Q: What does DFT-LDA give for Na2TaVS4 (P-6) (remark: doubtful: it includes the strain energy of another functional's geometry)?
A: The formation energy from the elements is -1.3 eV per atom.

Task: estimate the r2SCAN+D3(BJ) result for AlTe3 (Cmcm).
Answer: formation energy from the elements 0.0 eV per atom

Task: estimate the DFT-LDA result for LiBiO2 (P21/m).
Answer: calculated bandgap energy 2.2 eV

Task: estimate the SCAN result for Ti3Si5C8 (P3m1) (remark: doubtful: it includes the strain energy of another functional's geometry).
Answer: formation energy from the elements -0.2 eV per atom

Q: What does hybrid DFT (HSE06) give for BeHgZnCdS4 (Cm)?
A: The calculated Eg (direct) is 2.246 eV and the hole effective mass mh* harmonically averaged over directions is 0.424 m₀.

Task: estimate the HSE12 result for Pt7Ni5 (Pmm2) (-1% biaxial strain in the (010) plane).
Answer: calculated bandgap energy 0.0 eV

Task: estimate the SCAN result for TaV2Si6 (C222) (at 2.5 GPa).
Answer: DOS near EF (about ±0.2 eV) 0.447 states/eV per atom

Task: estimate the DFT (PBEsol) result for LiAlSiGeO6 (P2) (+1% biaxial strain in the (010) plane, other dimensions held).
Answer: hole effective mass mh* harmonically averaged over directions 2.502 m₀, elastic strain energy 2.170 meV per atom and direction-averaged in-plane stress σip (positive for tension) 2.525 GPa

Q: What does r2SCAN+rVV10 give for Hf5Bi4 (I4/m) (+0.8% biaxial strain in the (001) plane)?
A: The DOS near EF (about ±0.2 eV) is 0.888 states/eV per atom.

Task: estimate the HSE06+D3(BJ) result for C16H4Cl4N4 (P-1) (-0.5% biaxial strain in the (010) plane).
Answer: me* 3.56 m₀

Task: estimate the GLLB-SC result for a sheet of ScGeBiTe4 (+1.5% biaxial strain in its plane).
Answer: hole effective mass mh* harmonically averaged over directions 0.601 m₀

Task: estimate the DFT (r2SCAN) result for Na6Si2O7 (C2/m).
Answer: crystallographic density Dx 2.409 g/cm^3, average nearest-neighbor distance ⟨dNN⟩ 1.869 Å, lattice constant a 12.49 Å, b 9.898 Å, unit-cell parameter c 10.73 Å and angle β between the conventional lattice vectors a and c 107.5 degrees

Task: estimate the SevenNet-0 (machine-learned potential) result for BeMnSe2 (I-42d).
Answer: atomic volume 21 Å^3/atom

Q: What does MVS give for MgMn5Te6 (P3m1)?
A: The net magnetic moment μ is 2.1 μB/atom.

Task: estimate the revTPSS result for Cu2GaAlO4 (P-3m1) (-0.8% biaxial strain in the (0001) plane).
Answer: elastic strain energy 1.792 meV per atom and direction-averaged in-plane stress σip (positive for tension) -2.591 GPa

Task: estimate the r2SCAN+D3(BJ) result for ScTaS4 (P2/m) (+2.4% biaxial strain in the (100) plane).
Answer: atomic volume 22 Å^3/atom

Q: What does optPBE-vdW give for Ti2FeCu9 (P4/mmm)?
A: The DOS near EF (about ±0.4 eV) is 1.283 states/eV per atom, the spin polarization near the Fermi level is -17.71 % and the maximum atom-resolved spin moment is 2.549 Bohr magnetons.

Q: What does hybrid DFT (HSE06) give for Ta2WMoN4 (P3m1) (at 8 GPa)?
A: The calculated bandgap energy is 0.0 eV.

Task: estimate the MS-PBEl result for W2VTe4Se2 (P3m1).
Answer: calculated bandgap energy 0.0 eV

Q: What does DFT (r2SCAN) give for Ba4SrCaN2Bi2 (Cmmm)?
A: The lattice constant a is 10.27 Å, the crystallographic density Dx is 5.903 g/cm^3 and the average nearest-neighbor distance ⟨dNN⟩ is 2.866 Å.

Task: estimate the hybrid DFT (HSE06) result for Ho2CN2O2 (P-3m1).
Answer: net magnetic moment μ 1.1 μB/atom

Task: estimate the AM05 result for CsRbLi4As2 (Pmm2) (remark: doubtful: it includes the strain energy of another functional's geometry).
Answer: formation energy from the elements -0.5 eV per atom

Q: What does DFT (PBEsol) give for TiCr5Al2 (P-4m2) (on the lattice of TiCr5Ga2)?
A: The DOS near EF (about ±0.2 eV) is 0.751 states/eV per atom.

Task: estimate the PET-OMat-S (machine-learned potential) result for Nb2TiMo (P4/mmm) (remark: without LO-TO splitting).
Answer: maximum zone-center phonon frequency (no LO-TO splitting) 234 cm-1

Q: What does SOGGA give for RuCo6Ni (P4/mmm)?
A: The formation energy from the elements is 0.1 eV per atom.

As measured, unstrained CaTiO3 (orthorhombic perovskite, Pnma) has a band gap of 3.46 eV.
Q: What does AM05 give for tetragonal CaTiO3 (I4/mcm) (+1.5% uniaxial strain along [110])?
A: The calculated bandgap energy is 2.2 eV.

Task: estimate the DFT (r2SCAN) result for Cu4In3Bi (Cm).
Answer: atomic volume 19 Å^3/atom

Q: What does DFT-LDA give for TlCuSe (P4/nmm)?
A: The B0 is 42 GPa.

Task: estimate the DFT (PBEsol) result for Sr2Cu2O5 (Pbam) (-1% uniaxial strain along [001]).
Answer: atomic volume 12 Å^3/atom

Q: What does DFT (r2SCAN) give for Ti3VO8 (Immm) (-0.75% biaxial strain in the (100) plane)?
A: The largest O–ligand distance in the first coordination shell is 1.984 Å and the out-of-plane strain normal to (100) is 0.579 %.

Task: estimate the DFT (PBEsol) result for NbMoPtAl5 (Pmm2).
Answer: B0 157 GPa

Task: estimate the DFT (PBEsol) result for TiNi3Si2 (C2/m) (on the lattice of ZrNi3Si2).
Answer: DOS near EF (about ±0.4 eV) 0.694 states/eV per atom